First-principles data

crystal  space group  system  method  remark  result  experiment
GaAlN₂  -  (010) film, approx. thickness 8 Å, In instead of the outermost Ga  DFT-PBEsol  -  average distance from each atom to its closest neighbor 2.026 angstrom; z_max − z_min of the atomic positions 6.676 angstrom; nearest-neighbour distance from a substitution site to the rest of the slab 2.179 angstrom  -
tetragonal dizirconium silicide  I4/mcm, #140  Ti incorporated on the Zr sublattice, substituted fraction x = 1/16  DFT-PBEsol  -  average DOS within approximately ±0.4 eV of the Fermi level 0.624 states/eV per atom  -
Ga4Al6P5Sb5  P1  -  r2SCAN50  -  calculated largest gap near E_F 2.748 eV; calculated electronic gap between occupied and empty levels 2.748 eV  -
tetragonal Ta₄N₅  I4/m, #87  Sb incorporated on the Ta sublattice, with 25% antimony  optB86b-vdW  -  average DOS within approximately ±0.4 eV of the Fermi level 0.257 states/eV per atom  -
rhombohedral HgSbAs(11-20) surface  R3m, #160  5.8 Å thick film  DFT-HSE06  doubtful: it includes the strain energy of another functional's geometry  surface formation energy 0.21 J/m²  -
Cs4RuO4  I4/m  (001) surface, 5.9 Å film  PBEsol+SOC  not the ground state; doubtful: it includes the strain energy of another functional's geometry  surface formation energy 0.15 J/m²  -
tetragonal NbRh₂Zn  I4/mmm, #139  neutral Rh vacancy, 32-atom cell, chemical potentials of the pure elements  DFT-PBEsol  -  E_form 2.66 eV  -
Ca2Au3Al4Si2  Cmmm  (110) surface, 4.1 Å film  DFT-PBEsol  -  surface formation energy 1.19 J/m²  -
tetragonal nickel(II) chromite  -  Al incorporated on the Ni sublattice, substituted fraction x = 1/4  DFT-r2SCAN  -  average DOS within approximately ±0.4 eV of the Fermi level 0.184 states/eV per atom; spin polarization P close to the Fermi level -99.85 %; total spin magnetic moment of the cell 29 μ_B; max. atomic spin moment m_s 2.880 μ_B  -
orthorhombic TiIrGe  Pnma, #62  neutral H interstitial, 24-atom supercell  DFT-r2SCAN  -  maximum host-atom displacement Δr_max 0.067 angstrom  -
cubic Ca₈ZnCd₃Si₄  Pm-3m, #221  -  MS-PBEl  doubtful: it includes the strain energy of another functional's geometry  enthalpy of mixing ΔH_mix from the Fm-3m end members Ca₂ZnSi and Ca₂CdSi 0.514 meV/atom  -
3R-copper indium oxide  -  Hf incorporated on the In sublattice, substituted fraction x = 1/7  AM05  -  calculated largest gap near E_F 0.341 eV; calculated electronic gap between occupied and empty levels 0.000 eV  -
Mo₄S₅Se₂Te  -  sheet  DFT (LDA)  doubtful  E_vac − E_CBM 4.12 eV  -
orthorhombic Pt₆Ni₅Zn  Immm, #71  -  DFT-PBEsol  -  E_form -0.16 eV/atom  -
orthorhombic CdZnSe₂(100) surface  Pmn2₁, #31  8.2 Å thick film  DFT-PBEsol  -  valence band maximum below the vacuum level 5.83 eV  -
rhombohedral PtPd₄Se₈  R-3m, #166  -  r2SCAN+SOC  -  average DOS within approximately ±0.4 eV of the Fermi level 0.380 states/eV per atom  -
1T-platinum ditelluride  -  In incorporated on the Pt sublattice, substituted fraction x = 1/9  r2SCAN+rVV10  doubtful: it relaxed to a cell whose proportions differ from the given one's by over 8%  ΔE_sub 0.94 eV  -
A15 Cr₃Ir  -  Mo incorporated on the Ir sublattice, substituted fraction x = 1/8  PET-MAD-S 1.6 (machine-learned potential)  -  ΔE_sub 0.89 eV  -
orthorhombic WSTe  Imm2, #44  sheet, 1-layer  GW (G0W0 from r2SCAN)  -  calculated VBM–CBM gap 2.06 eV  -
monoclinic Ba₄N₄ClF  C2, #5  -  DFT-PBEsol  -  E_form -1.43 eV/atom  -
TaNb7N4  P3m1  O substituting for N (site 2 of 4), 1 in 16  SG4  -  average DOS within approximately ±0.4 eV of the Fermi level 0.459 states/eV per atom  -
hexagonal beryllium monoxide  P6₃/m, #176  neutral H interstitial, 36-atom supercell  DSH  -  calculated largest gap near E_F 7.190 eV; calculated electronic gap between occupied and empty levels 7.190 eV; total spin magnetic moment of the cell 1 μ_B; max. atomic spin moment m_s 0.383 μ_B  undoped BeO (P63mc): band gap = 10.6 eV
LaRuFeP2  I-4m2  Hf substituting for La, 1 in 5  PET-MAD-S 1.6 (machine-learned potential)  -  ΔE_sub 2.78 eV  -
orthorhombic PbTe₂(001) surface  Pnnm, #58  9.5 Å thick film  SCAN  -  E_vac − E_CBM 3.87 eV  -